- solution-phase equilibrium C₂H₂O₄ + [Zr(OH)₂(H₂O)₆]²⁺ ⇌ [Zr(C₂O₄)(H₂O)₆]²⁺ + 2 H₂O (solvent: water), ligand, in any protonation state: oxalate: ωB97M-V/SMD//B3LYP-D4 with 12 explicit outer waters plus a DLPNO-CCSD(T) correction found without them (remark: not checked against measurements, and ωB97M-V/SMD's mean absolute error on binding constants is 1.8 log units) logarithmic equilibrium constant log K at 25 °C 10.3
- amorphous SiO₂ with 4.1 OH/nm², reaction O-H* + Ru(EtCp)2 → O-Ru(EtCp)* + EtCpH (Ru(EtCp)2 = bis(ethylcyclopentadienyl)ruthenium) at a full inhibitor layer of trimethoxy(phenyl)silane (bound by SiPh(OMe)3 + H* → SiC8H11O2* + CH4O; 2.1 per nm²), at a gas pressure of 10 Pa, in a 1.45 nm² simulation cell: transition-state theory on rev-vdW-DF2//r2SCAN+rVV10 (remark: not checked against measurements; one patch of a glass that a learned potential made; the slab has a lower form; with estimated vibrations) lg(r_net / s⁻¹) per site, competing pathways excluded, T = 150 °C -31.7, lg(r_net / s⁻¹) per site, competing pathways excluded, T = 250 °C -26.2, lg(r_net / s⁻¹) per site, competing pathways excluded, T = 350 °C -22.5
- gas-phase reaction Si(CH3)2(N(CH3)2)2 + Si(NH2)(OSiH3)3 → Si(CH3)2(N(CH3)2)(NHSi(OSiH3)3) + HN(CH3)2, second reactant: a molecular model of an amino group on oxide; surface modeled: silicon oxynitride: ωB97M-V//ωB97X-D3(BJ) Eckart κ(T) for the highest transition state at T = 100 °C 1, Eckart κ(T) for the highest transition state at T = 200 °C 1, Eckart κ(T) for the highest transition state at T = 300 °C 1, Eckart κ(T) for the highest transition state at T = 400 °C 1
- AbA BcB CbC BcB polytype of 4-layer WSe₂, stacking order: bottom → top, anions: uppercase: HSE06 on r2SCAN+rVV10 geometries (remark: not checked against measurements) vacuum-aligned VBM at Γ (upper-side vacuum) -5.264 eV, fraction of the VBM probability density in layer 1 from the bottom 8 %, fraction of the VBM probability density in layer 2 from the bottom 39 %, fraction of the VBM probability density in layer 3 from the bottom 42 %, fraction of the VBM probability density in layer 4 from the bottom 11 %, conduction band edge at a fraction 0.53 of the path from Γ to K with respect to the vacuum level above the slab -3.607 eV
- bare Ru(0001) versus amorphous SiO2 with 4.1 OH per nm², initial uptake of tetrakis(dimethylamido)molybdenum with no inhibitor, precursor at 10 Pa: transition-state theory on optB88-vdW//r2SCAN+rVV10 (no better than guessing on published processes) (remark: r2SCAN+rVV10 missed its lab check on sticking probabilities; first steps on ideal surfaces, not a film's selectivity; one patch of a glass that a learned potential made; the slab has a lower form; this approach missed its lab check on selectivity; uptake on Ru(0001) may be too high; uptake on SiO2 may be too high) log10 of the uptake rate ratio of Ru(0001) to SiO₂ at 150 °C 0.0, log10 of the uptake rate ratio of Ru(0001) to SiO₂ at 250 °C 0.0, log10 of the uptake rate ratio of Ru(0001) to SiO₂ at 350 °C 0.0
- gas-phase dissociative electron attachment e⁻ + EtOH → OEt + H⁻, parent molecule: ethanol: ωB97M-V//ωB97X-D3(BJ) (remark: not checked against measurements; a structure keeps a stray imaginary mode) thermodynamic threshold (T = 0 K) 3.56 eV
- gas-phase dissociative ionization e⁻ + GeMe(OH)3 → Ge(OH)3 + CH3⁺ + 2 e⁻: B2GP-PLYP-D3(BJ)//ωB97X-D3(BJ) (remark: not checked against measurements) thermodynamic threshold (T = 0 K) 13.23 eV
- amorphous multicomponent oxide with In, Ga and Zn cations in a mole ratio of 1:1:2, H atom (neighbours In at 1.78 Å (which has 5 O), In at 1.94 Å (5 O); nearest O at 2.41 and 2.43 Å) at interstitial H (charge -1; as H on metal; nearest metals In at 1.8 Å, In at 2.0 Å, In at 2.9 Å, Zn at 3.0 Å and Zn at 3.0 Å): r2SCAN (remark: such values missed their lab check, which had only other elements; a learned potential made the glass; usually not the lowest form at this charge; includes a lasting rearrangement of the glass) C_Q(²H) 0.082 MHz, quadrupole asymmetry parameter η 0.01
- wurtzite GaN doped with 29.2% Sc on the cation sites, cell and ions relaxed to zero stress, single Ga₃₄Sc₁₄N₄₈ SQS cell: r2SCAN+rVV10 effective coordination number of Ga 4.0, mean bond length of gallium atoms 1.957 Å, effective coordination number of Sc 4.0, mean bond length of scandium atoms 2.077 Å, effective coordination number of N 3.9, mean bond length of nitrogen atoms 1.984 Å
- CHCHC(O)CHCHC adsorbed on Mo(110): rev-vdW-DF2 minimum adsorbate–surface C–Mo distance 2.06 Å, minimum adsorbate–surface O–Mo distance 2.10 Å, maximum C-C bond length within the adsorbate 1.49 Å, adsorbate C–O bond length 1.37 Å
- bare Ir(111), N atom (in C6H18N3Si; bonded to 2 C and Si, and to Ir of the surface; one of 2 alike) of reacted SiH(NMe2)3 (split into C6H18N3Si (on Ir) and H (on Ir)), coverage 0.98 per nm²: r2SCAN on r2SCAN+rVV10 geometries (remark: other products may be lower) Bader effective charge of nitrogen in the ground state -1.36 e, Bader charge on N in the core-hole state, including the charge of the hole -1.27 e, change in adsorbate Bader electron population from the ground state to the core-hole state (overestimates electron transfer) 0.70, initial-state N 1s CLS range over like atoms (max − min) 0.05 eV
- Me-amd-covered Ni/Si-terminated NiSi(111), 1.54 nm² cell, Me-amd: N,N'-dimethylacetamidinate: optB88-vdW//rev-vdW-DF2 (remark: not checked against measurements) adsorbate formation energy, averaged over all adsorbates at 0.6/nm², with respect to CH₄(g), NH₃(g) and H₂(g) 2.22 eV, adsorbate formation energy, averaged over all adsorbates at 1.3/nm², with respect to CH₄(g), NH₃(g) and H₂(g) 2.28 eV, adsorbate formation energy, averaged over all adsorbates at 1.9/nm², with respect to CH₄(g), NH₃(g) and H₂(g) 2.30 eV, adsorbate formation energy, averaged over all adsorbates at 2.6/nm², with respect to CH₄(g), NH₃(g) and H₂(g) 2.34 eV, adsorbate formation energy, averaged over all adsorbates at 3.2/nm², with respect to CH₄(g), NH₃(g) and H₂(g) 2.70 eV, adsorbate formation energy, averaged over all adsorbates at 3.9/nm², with respect to CH₄(g), NH₃(g) and H₂(g) 3.01 eV